Simulation summary

Calculations on cubic In$_2$O (space group No. 224) with WC yield a cell volume per atom of 22 Å³/atom.
With HSE06@PBE, we obtain for tetragonal ordered AuGa$_{0.5}$Al$_{0.5}$S$_2$ (space group No. 82) (at p = 1.5 GPa) a calculated E$_g$ of 1.3 eV.
With PBE+D3(BJ), we obtain for trigonal WReS$_2$Se$_2$ (space group No. 164) a ρ of 8.960 g/cm3, a ⟨d$_{NN}$⟩ of 2.443 Å, a lattice parameter along the a axis of 3.187 Å, a c-axis lattice parameter of 24.95 Å and a mean distance between the rhenium site and the 6 closest atoms of 2.472 Å.
Calculations on rosiaite (PbSb$_2$O$_6$) (+2.4% isotropic strain within the (10-10) plane) with r2SCAN meta-GGA yield a direction-averaged hole mass m$_h$ (harmonic mean) of 0.690 m_0, an energy relative to the unstrained structure of 8.563 meV atom⁻¹ and a mean biaxial stress (tension positive) of 3.798 GPa.